We ran GGA-PBEsol on La2Al3Si (Pmm2) (remark: without LO-TO splitting) and found that its top optical phonon is 417 cm⁻¹.
We ran HSE on perovskite LiNiH3 and found that its volume is 6.6 Å³ per atom.
When Mg2CdZnO4 (Cm) (+1% (001) biaxial strain, out-of-plane dimension fixed) is calculated with r²SCAN, the energy relative to the unstrained cell is 2.083 meV/atom and the mean in-plane stress, positive in tension is 2.551 GPa.
We ran GGA-PBEsol on LaZnSn2 (P4/nmm) (on the lattice of YZnSn2) and found that its lowest optical phonon at the zone centre (negative if imaginary) is 68.27 cm⁻¹.
We ran r²SCAN on Cu5InTe (P4/mmm) and found that its volume is 15.9 Å³ per atom.
We ran r²SCAN on Ti2Sn3C5 (R3m) (remark: doubtful) and found that its lattice thermal conductivity along the c axis at 300 K is 24.83 W/(m K).
We ran GGA-PBEsol on L12 NbRh3 ((111) biaxial strain, ε = -2%) (remark: without LO-TO splitting) and found that its top optical phonon is 257 cm⁻¹.
Experimentally, B (R-3m) has a = 4.908, c = 12.567 Å (α-rhombohedral, hexagonal cell). Experimentally, B (phase not stated) has a density of 2.34 g/cm³ (at STP). We ran r²SCAN on alpha-B and found that its lattice constant a is 4.899 Å, its lattice constant c is 12.51 Å, its density is 2.485 g/cm³, its mean distance to the nearest neighbour is 1.720 Å, its shortest distance from B to its first shell of neighbours is 1.667 Å and its longest distance from B to its first shell of neighbours is 2.015 Å.
When WAl (Fd-3m) is calculated with SevenNet-0 (machine-learned potential), the volume is 15.8 Å³ per atom.
When Li2HfO3 (C2/m) is calculated with r²SCAN, the mean distance from Hf to its 6 nearest neighbours is 2.082 Å.
We ran HSE on Ba3P2O2Se6 (P-3m1) (-0.75% biaxial strain in the (0001) plane) and found that its calculated band gap is 1.94 eV.
When Ta2SnVS8 (Pmm2) is calculated with rVV10, the lowest optical phonon at the zone centre (negative if imaginary) is -31.09 cm⁻¹.